Simulation summary

Compound	System	Method	Remark	Result
bare Cu(111)	reaction C6H9* + H2O → BuCCH + OH* at a full inhibitor layer of 1-hexyne (bound by BuCCH → C6H9* + ½ H2; 6.1 per nm²), 1.48 nm² cell, gas at 10 Pa	transition-state theory on optB88-vdW//r²SCAN+rVV10	r2SCAN+rVV10 missed its lab check on layers' densities and losses; other bonds change too	Arrhenius activation energy for desorption of the gaseous product at 250 °C 1.29 eV; log10(k_des/s⁻¹) of the gaseous product at 250 °C 7.4
bare Mo(110) surface	reaction CH3O3S* + H2 → MeSO3H + H* at a full inhibitor layer of methanesulfonic acid (bound by MeSO3H → CH3SO3* + ½ H2; 5.9 per nm²), supercell area 1.54 nm², p_gas = 10 Pa	transition-state theory on r²SCAN+rVV10	this method missed its lab check on layers' densities and losses; with estimated vibrations	Arrhenius activation energy for desorption of the gaseous product at 250 °C 1.21 eV; log10 of the product desorption prefactor in s⁻¹ (250 °C) 17.6; log10(k_des/s⁻¹) of the gaseous product at 250 °C 5.9
bare W(110) surface	reaction [C6H5N]H* + Mo(NtBu)2(NMe2)2 → [C6H5N]Mo(NtBu)2(NMe2)* + HNMe2 (Mo(NtBu)2(NMe2)2 = bis(tert-butylimido)bis(dimethylamido)molybdenum) at a full inhibitor layer of aniline (bound by aniline → C6H6N* + ½ H2; 2.7 per nm²), supercell area 1.48 nm², p_gas = 10 Pa	transition-state theory on optB88-vdW//r²SCAN+rVV10	not checked against measurements; with estimated vibrations	Arrhenius activation energy for desorption of the gaseous product at 250 °C 0.77 eV; log10(k_des/s⁻¹) of the gaseous product at 250 °C 9.4
amorphous SiO2 with 4.1 OH per nm²	reaction O-H* + NiCp2 → O-Ni(C5H5)* + CpH (NiCp2 = bis(cyclopentadienyl)nickel), 1.45 nm² cell, gas at 10 Pa	transition-state theory on optB88-vdW//r²SCAN+rVV10	not checked against measurements; its electronic state is in doubt; one patch of a glass that a learned potential made; the reference surface relaxed to a lower form; the slab has a lower form	Arrhenius activation energy for desorption of the gaseous product at 250 °C 0.77 eV; log10(k_des/s⁻¹) of the gaseous product at 250 °C 9.3